DFT results

crystal & method & remark & migration barrier of the pair of substitutional Pt and a vacancy on Ru sites [eV] \\
\hline
volume diffusion of platinum in ruthenium & r²SCAN & this method missed its lab check & 2.43 \\